DFT results

r²SCAN + Landauer transport run on H at the Σ5 (310)[001] symmetric tilt grain boundary in bcc W, interstitial, 1.26 solute atoms per nm² (remark: this method missed its lab check on pure metals' clean boundaries; may not be converged) finished: specific resistance added to the clean boundary's = -0.010 fΩ m², specific resistance = 1.12 fΩ m², mean electron reflection probability = 49.4 %, Landauer conductance per area = 0.4403 ×10¹⁵ S/m²
LAK + Landauer transport run on Ta in the Cu (fcc) Σ27 (115)[1-10] symmetric tilt grain boundary, substituting for Cu, 3.01 solute atoms per nm² (remark: the same calculation in r2SCAN missed its lab check on pure metals' clean boundaries; may depend on the cell's size; may not be converged) finished: specific resistance added to the clean boundary's = 0.332 fΩ m², specific resistance = 0.456 fΩ m², mean electron reflection probability = 33.9 %, Landauer conductance per area = 0.7439 ×10¹⁵ S/m²
r²SCAN + Landauer transport run on Ti at the Σ9 (221)[1-10] symmetric tilt grain boundary in fcc Ir, substituting for Ir, 2.25 solute atoms per nm² (remark: this method missed its lab check on pure metals' clean boundaries; may not be converged) finished: specific resistance added to the clean boundary's = 0.161 fΩ m², specific resistance = 0.795 fΩ m², mean electron reflection probability = 60.9 %, Landauer conductance per area = 0.7658 ×10¹⁵ S/m²
PBEsol + Landauer transport run on Sn at the Σ9 (114)[1-10] symmetric tilt grain boundary in fcc Rh, substituting for Rh, 3.26 solute atoms per nm² (remark: the same calculation in r2SCAN missed its lab check on pure metals' clean boundaries; may not be converged) finished: specific resistance added to the clean boundary's = 0.183 fΩ m², specific resistance = 0.602 fΩ m², mean electron reflection probability = 58.7 %, Landauer conductance per area = 0.9743 ×10¹⁵ S/m²